crystal, symmetry, system, method, remark, result
H interstitial in amorphous InGaZnO4, -, "168-atom cell, configuration 1", HSE06 (relaxed in HSE06) + transition-state theory with r2SCAN prefactors, "a learned potential made the glass; the activation energy is too high, to judge by measurements", "log10 of the defect's diffusivity in cm²/s (charge +1, at 100 °C) -17.6; log10 of the defect's diffusivity in cm²/s (charge +1, at 200 °C) -14.0; log10 of the defect's diffusivity in cm²/s (charge +1, at 300 °C) -11.6"
the aqueous cleavage of the Si-O bond of SiH2(GeH3)-OH (a cluster model of SiGe) by HF, -, "3 further explicit waters, etchant at 1 mol/L, associative path", PBE0-D3(BJ)/SMD//B3LYP-D4, "this method missed its lab check; in ωB97M-V/SMD it lies below a neighboring minimum, so is no barrier from that side", "Gibbs energy of the first transition state relative to the separated reactants (Si-F forms and 2 H transfers, 25 °C) 54.2 kJ/mol; Gibbs energy of the second transition state relative to the separated reactants (2 H transfers, 25 °C) 49.3 kJ/mol"
rutile SnO2, P42/mnm, "N on O's site, net spin 2 μB at charge +3 and 1 μB at charge +2", HSE06 + one-dimensional multiphonon theory, "it has rearranged away from the named sites; one charge is never the lowest (negative U); the repulsion is overstated; such values missed their lab check badly, and real capture can be far faster", direct multiphonon capture cross-section at 300 K (hole capture at charge +2) 2.6e-22 cm²; direct multiphonon capture cross-section at 150 K (hole capture at charge +2) 1.3e-24 cm²; direct multiphonon capture cross-section at 450 K (hole capture at charge +2) 3.3e-21 cm²; direct multiphonon capture coefficient at 300 K (hole capture at charge +2) 2.5e-15 cm³/s; activation energy of the capture cross-section near 300 K (hole capture at charge +2) 0.18 eV
"HfO2 (polar orthorhombic, No. 29) doped with Al and Ta on 6.25% and 6.25% of the cation sites respectively", -, "uniform switching through the tetragonal structure, (001) film, ε_biax = -2%, one quasirandom Hf28Al2Ta2O64 cell", r2SCAN+rVV10, -, volume per cation site (at the transition state) 31.88 Å³; theoretical band gap (at the transition state) 4.3 eV